DFT results

- CdSnBr6 in R-3: r2SCAN+rVV10 electron band mass 0.33 m_e
- GaCdAgSe3 in Cm: PET-OMat-S (machine-learned potential) formation enthalpy -0.49 eV atom⁻¹
- yttrium disilicide (YSi2) in I4/mmm: DFT-LDA formation enthalpy -0.31 eV atom⁻¹
- NbTi2N3 in Immm: PET-OMat-S (machine-learned potential) lowest Γ-point phonon frequency excluding acoustic modes (imaginary reported as negative) 91.95 1/cm
- ZrLu3 in Pm-3m, on the lattice of Sc3Zr: rev-vdW-DF2 density of states within about 0.2 eV of the Fermi energy 1.076 states/eV per atom, average Fermi velocity 3.322 10⁵ m/s
- GaAuLaMg in F-43m: MS-PBEl formation enthalpy -0.65 eV atom⁻¹
- AlTi2C in R3m: GGA-PBEsol atomic volume 13.6 Å3/atom
- TiMo3C4 in Cmmm: GGA-PBEsol bulk modulus K 340 GPa
- Pt3Cs2Se4 in Fmmm: SevenNet-l3i5 (machine-learned potential) formation enthalpy -0.72 eV atom⁻¹
- Sr5AsP7 in Cm: DSH calculated E_gap 1.88 eV
- Be2PN3 in Cmc21: DFT-LDA formation enthalpy -1.31 eV atom⁻¹
- Ni6ZrSi4 in P-6m2: WC (remark: doubtful: the average over energy may be far from the value at the Fermi level itself, and can even change the other way) density of states within about 0.4 eV of the Fermi energy 0.504 states/eV per atom